Calculated properties

compound  symmetry  system  functional  remark  result
4H-SiC  -  Fe atom occupying a Si lattice site (FeSi), Si(h) site, total magnetization 4 μ_B (q = 0) and 5 μ_B (q = -1)  HISS  this method missed its lab check  transition level above valence band (0/-1) 1.00 eV; transition level below conduction band (0/-1) 2.68 eV
O adatom on Ir(211) precovered with 7.3 CO per nm²  -  cell cross-section 1.09 nm^2  rev-vdW-DF2  the layer rearranges into a higher form than its reference, and a lower one may exist; the layer has a lower arrangement that the search missed  shortest bond from adsorbate O to surface Ir 1.92 Å
hydroxylated monoclinic HfO2(-111), with 2.3 terminal OH and 2.3 bridging OH per nm²  -  reaction O-H* + ZnMe2 → O-ZnMe* + CH4 (first ligand exchange), 1.31 nm² cell  r2SCAN+rVV10  the reference surface relaxed to a lower form  highest occupied level of the slab (before the step, relative to vacuum) -6.83 eV; lowest unoccupied level of the slab (before the step, relative to vacuum) -2.02 eV; change in the cell's outward dipole (at the transition state, from the surface before the step) 0.13 e Å
wurtzite GaN alloyed with Sr and Ti at 25% and 25% of the cation sites, respectively  -  zero pressure, one Ga₂₄Sr₁₂Ti₁₂N₄₈ SQS  r2SCAN+rVV10  -  effective coordination number of Ga 3.8; mean bond length of Ga 1.967 Å; effective coordination number of Sr 4.3; mean bond length of Sr 2.472 Å; effective coordination number of Ti 3.6; mean bond length of Ti 1.916 Å
(0001)-oriented α-Al₂O₃ with a hydroxylated surface, 15.3 bridge-bonded OH per nm²  -  reaction O-H* + Ga2Cl6 → O-Ga2Cl5* + HCl (first ligand exchange), periodic surface cell, 1.37 nm²  r2SCAN+rVV10  this method missed its lab check on barriers; a barrierless path may exist; a higher saddle may lie on the way; other bonds change too; the path ends above the lowest product, and the step's own rise may be far lower  overall barrier (largest rise from any state to a later one, desorption included) 1.44 eV
gaseous Ir(NMe2)  -  name: (dimethylamido)iridium  binary-encounter-Bethe (BEB) theory on G0W0 levels//ωB97X-D3(BJ)  not checked against measurements  electron-impact ionization rate coefficient (Maxwellian electrons, kT = 2 eV) 1.5e-15 m³/s; electron-impact ionization rate coefficient (Maxwellian electrons, kT = 3 eV) 8.1e-15 m³/s; electron-impact ionization rate coefficient (Maxwellian electrons, kT = 5 eV) 3.7e-14 m³/s; electron-impact ionization rate coefficient (Maxwellian electrons, kT = 10 eV) 1.5e-13 m³/s
monoclinic ZrO₂  -  vacant O site complexed with a La atom occupying a Zr lattice site (VO–LaZr), charge -2, spin 1/2, on the O site with 3 Zr at a mean 2.09 Å, about C1 symmetry, nucleus: O with 4 Zr at 2.15 to 2.25 Å, 2.2 Å from the atom with the most spin  DD-PBE0 on HSE06 geometries  -  isotropic ¹⁷O hyperfine coupling a -0.03 MHz; axial ¹⁷O hyperfine coupling b (A∥ = a + 2b) -4.66 MHz; quadrupole coupling eQVzz/h of ¹⁷O 0.21 MHz; net spin on the atom (in its Voronoi cell) 0.056 electrons
O-site N near the a-Al₂O₃/a-InGaZnO₄ interface  -  6.6 Å into the a-InGaZnO₄ from interface 2  r²SCAN  one site in one model; a metastable level in HSE06; the glass itself may hold the carrier; includes a wider rearrangement of the stack; an unsure charge correction; the same calculation in HSE06 missed its lab check  transition level above valence band of amorphous InGaZnO4 (+5/+4) 1.14 eV
B2 Nb1  P6/mmm  vacancy-assisted Al migration, Nb-site substitutional–vacancy pair, vacancy also on the Nb site  HSE06 on r2SCAN geometries  not checked against measurements; a hybrid on so coarse a k-mesh is unreliable in a metal; activation energies built on it missed their lab check  migration barrier (within the (001) plane) 5.21 eV
one excess Ir atom in amorphous carbon hydrogenated to 36 at.% H  -  charge: 0, configurational average over supercells  PBEsol on r2SCAN geometries  not checked against measurements; the glass is a bond-switching model; charge or spin leaves the guest in some cells; a saddle is unconfirmed; a lower path may be missing  barrier to migrate 10 Å from its lowest site 3.49 eV
β-Ga₂O₃  -  Sb atom occupying a Ga lattice site (SbGa), Ga site with 6 O ligands, mean bond length 2.00 Å, net spin moment 0 μB when the charge is +2 and 1 μB when it is +1  HISS  one charge is never the lowest (negative U); such values missed their lab check  vertical photoionization energy (electron release from charge +1) 2.43 eV
hexagonal La2O3  P-3m1  Sr on La's site next to a vacancy of O, charge 0, spin 1/2, on the O site with 6 La at a mean 2.73 Å, about Cs symmetry  DD-PBE0 on HSE06 geometries  -  net spin on all the La atoms 0.64 electrons; net spin on all the O atoms 0.25 electrons; net spin on all the Sr atoms 0.11 electrons